formula & space group & case & method & remark & result \\
\hline
gaseous C2H5Br & - & name: bromoethane & G0W0@ωB97X-D3(BJ)//ωB97X-D3(BJ) & not checked against measurements & IE of occupied level 7, numbered from the top with degenerate levels merged 20.7 eV; IE of occupied level 8, numbered from the top with degenerate levels merged 23.5 eV; IE of occupied level 9, numbered from the top with degenerate levels merged 25.9 eV \\
Si3N4/Al0.25Ga0.75N structure with polar interfaces & - & Al atom (bonded to 3 N at 1.76 to 1.89 Å; 2.2 Å from the defect's centre; 1.1 Å into the Al0.25Ga0.75N from the interface at the N face (000-1) of Al0.25Ga0.75N) at an N vacancy (charge +1; 3.3 Å into the Al0.25Ga0.75N from the interface at the N face (000-1) of Al0.25Ga0.75N) in a stack & HSE06 ΔSCF & atoms' shifts narrowly missed their lab check; one small model of the interface; the frozen core made Al's shifts 12% off in test molecules & Al 2p XPS peak shift towards higher binding energy from the mean peak position inside defect-free Al0.25Ga0.75N 1.01 eV \\
β-Ga2O3 & C2/m & Te on O's site, charge +2, on the O site with 3 Ga at 1.84 to 1.94 Å, atom: Ga with 5 O at 1.91 to 2.15 Å and 1 Te at 2.53 Å, 2.5 Å from the defect & r²SCAN ΔSCF & such values missed their lab check, which had only other elements & Ga 2p core-level shift relative to the same site in the perfect crystal 0.52 eV; Ga 2p XPS chemical shift vs. the mean of all gallium sites in the defect-free crystal 0.47 eV; Ga 2p initial-state CLS vs. the equivalent site in defect-free bulk 0.87 eV; final-state contribution to the Ga 2p core-level shift relative to the same site in the perfect crystal -0.35 eV \\
amorphous In-Ga-O with In:Ga = 2:1 & - & O atom (bonded to 3 In and 1 Ga; 2.79 Å from the defect) at an O vacancy holding two H (charge 0; as two H on metals; the missing O was bonded to 2 In and 1 Ga; nearest metals Ga at 1.9 Å, In at 2.0 Å, In at 2.1 Å, In at 3.4 Å and In at 3.8 Å) & r2SCAN & not checked against measurements; a learned potential made the glass; the structure isn't a minimum in HSE06; includes a lasting rearrangement of the glass; with the core hole its sign may differ & O 1s BE shift (initial state only) vs. mean O BE of the defect-free film 0.12 eV; O 1s binding energy shift without final-state effects, relative to the same atom in the absence of the defect 0.15 eV \\
ZrSiO4 & I41/amd & N on O's site next to P on Si's site, charge 0, Cs symmetry, atom: the defect's N, with 1 P, 2 Zr and 2 O as neighbours & r2SCAN & - & largest principal self-force constant with all other atoms frozen 56.4 eV/Å²; on-site force constant along the intermediate principal axis (all other atoms fixed) 15.9 eV/Å²; smallest eigenvalue of the on-site force-constant matrix with all other atoms held fixed 7.16 eV/Å² \\
inward fluorine diffusion at ZrSi2(021) (Si-terminated) & - & cell axes ordered c < a < b, 1.6 F/nm², inward from its most stable site on the surface to its most stable site up to 2.58 Å deep & RPBE on rescaled rev-vdW-DF2 geometries & not checked against measurements & Ea (overall, without ZPE) 2.90 eV \\
rutile SnO2 & - & V_O-Ga_Sn, charge +2, spin 1/2, about Cs symmetry, nucleus: Ga with 5 O at 1.84 to 2.19 Å, part of the defect, 2.19 Å from the atom with the most spin & PBEsol on HSE06 geometries & - & ⁶⁹Ga quadrupole coupling constant 33.1 MHz; net unpaired spin inside the atomic Voronoi polyhedron -0.007 electrons \\
CF3CO(ads) → CCF3(ads) + O(ads) on the Rh(100) surface & - & - & r²SCAN+rVV10//rev-vdW-DF2 & the same calculation in rev-vdW-DF2 missed its lab check & activation energy from the adsorbed reactant 1.11 eV \\